First-principles data

| crystal | symmetry | system | functional | remark | result |
|---|---|---|---|---|---|
| W2S3Te | P2/m | neutral Te on the W site (Te_W) (next to 5 S and 1 Te), vs. pure elements, 24 atoms/cell | r²SCAN+D3(BJ) | - | defect formation energy 5.80 eV |
| Mg2Cu3P | P6_3/mmc | (10-10) facet, film 8.6 angstroms in thickness | HSE06 | doubtful: the k-mesh, or the interpolation on it, may be too coarse | work function 3.77 eV |
| Ga2SnTe | I-42d | - | HSE06 | - | calculated widest gap near the Fermi level 0.604 eV; calculated gap between filled and empty levels 0.604 eV |
| eta-TiNi3 | P63/mmc | (0001) surface, 14.4 Å film | r²SCAN | - | work function 5.07 eV |
| Fe3Al2B2 | Cmmm | (100) facet, film 7.2 angstroms in thickness | PBEsol | - | work function 4.55 eV |
| ZrTiAs2 | R3m | neutral As on the Zr site (As_Zr), vs. pure elements, 28 atoms/cell | vdW-DF-cx | doubtful: it includes the strain energy of another functional's geometry | defect formation energy 3.22 eV |
| V3Ru4Ni | I4/mmm | (100) facet, film 8.4 angstroms in thickness | HSE06 | doubtful: it includes the strain energy of another functional's geometry | surface energy 2.95 J/m² |
| CsTlO2 | R-3m | (11-20) facet, film 3.5 angstroms in thickness | WC | - | calculated band gap 1.58 eV |
| BaPdNiZn | R3m | - | r²SCAN+rVV10 | - | volume 21.9 Å³ per atom |
| La2ZrRh4Sb3 | P-4m2 | neutral missing Sb atom (v_Sb) (4-fold site), vs. pure elements, 30 atoms/cell | r²SCAN+SOC | doubtful: it includes the strain energy of another functional's geometry | defect formation energy 4.17 eV |
| MgCd4S3Te2 | I-4m2 | - | PET-OMat-S+D3(BJ) (machine-learned potential) | - | volume 28.4 Å³ per atom |
| BaNiGe | - | (001)-oriented film, ~8 Å thick, indexed on the ordered crystal's axes, outermost Ge replaced by Ga | PBEsol | - | work function 3.96 eV |
| BaCdBiF | P4/nmm | (100) facet, film 9.3 angstroms in thickness | GAM | - | electron affinity 2.54 eV |
| Ba2NiGe | R3m | (11-20) facet, film 6.4 angstroms in thickness | PET-OMat-S (machine-learned potential) | - | surface energy 0.40 J/m² |
| Sc4AgZn2Al | R-3m | - | r²SCAN | - | density of states within about 0.4 eV of the Fermi level 0.698 states/eV per atom |
| ScRhGe | Pnma | - | EV93 | - | density of states within about 0.4 eV of the Fermi level 0.482 states/eV per atom |
| ScPtIn2 | I4/mmm | (100) facet, film 4.5 angstroms in thickness | LDA | doubtful | density of states within about 0.2 eV of the Fermi level 0.733 states/eV per atom |
| Nb2WMoSe8 | P3m1 | neutral missing Se atom (v_Se) (site 7 of 8), 36-atom supercell | r²SCAN+rVV10 | - | density of states within about 0.4 eV of the Fermi level 0.359 states/eV per atom |
| YScAgZn | F-43m | Hg-for-Zn substitution (Hg_Zn), on 1 of 8 sublattice sites | PBEsol | - | density of states within about 0.4 eV of the Fermi level 0.958 states/eV per atom |
| HfTaNbN3 | P3m1 | neutral O interstitial (O_i), 48-atom supercell | HSE06 | - | density of states within about 0.4 eV of the Fermi level 0.214 states/eV per atom |
| CsAgAu2Se2 | C2/m | neutral Se-on-Ag antisite, 36-atom cell | r²SCAN+D3(BJ) | doubtful: the moment doesn't fit the electron count, so bands are partly filled on this k-mesh | net spin moment of the cell 0.818 μB; largest spin moment on one atom 0.257 μB |
| Cs2NaVO4 | P2_1/m | (010) facet, film 6.1 angstroms in thickness | HSE06 | - | calculated smallest direct gap 4.693 eV |
| Hf2ZnC | - | (10-10)-oriented film, ~8 Å thick, indexed on the ordered crystal's axes, outermost Zn replaced by Sn | HSE06 | - | work function 3.95 eV |
| Y6FeSb2 | P-62m | Pb-for-Sb substitution (Pb_Sb), on 1 of 6 sublattice sites | MS-B86bl | - | density of states within about 0.4 eV of the Fermi level 0.939 states/eV per atom; spin polarisation near the Fermi level 10.60 %; net spin moment of the cell 0.393 μB; largest spin moment on one atom 2.067 μB |
| HfPdIn | P31m | Hg-for-In substitution (Hg_In), on 1 of 9 sublattice sites | PBEsol | - | density of states within about 0.4 eV of the Fermi level 0.503 states/eV per atom |
| Sc4SiAsS2 | P2/m | - | r²SCAN-L | - | density of states within about 0.4 eV of the Fermi level 0.289 states/eV per atom |
| Gd2Ge2O7 | C2/m | - | SCAN+rVV10 | - | largest spin moment on one atom 6.833 μB |
| InAlSb2 | R3m | (11-20) facet, film 6.7 angstroms in thickness | PBEsol | doubtful: the gap is so narrow that the bands may be crossed or inverted | calculated band gap 0.04 eV |
| Ba2TlNbO6 | R-3 | - | r²SCAN | - | lattice constant a 5.971 Å; lattice constant c 14.54 Å |
| Na2ScO6I | R-3 | Br-for-I substitution (Br_I), on 1 of 4 sublattice sites | PBEsol | - | substitution energy 4.62 eV |
| IrS2O8 | C2/m | F-for-O substitution (F_O) (site 1 of 3), on 1 of 24 sublattice sites | r²SCAN+D3(BJ)-ATM | - | net spin moment of the cell 2 μB; largest spin moment on one atom 0.421 μB |
| MgCd2S3 | Cmc2_1 | - | PBEsol | - | energy of formation -0.91 eV per atom |